Computed values

a BiOF(001) (P4/nmm)/Ta₃N₅(110) (Cmcm) junction was studied in r2SCAN+rVV10, where its W_sep equals 0.936 J m⁻², its shortest interfacial contact distance equals 2.13 Å and its potential step due to the interface dipole equals -1.00 eV.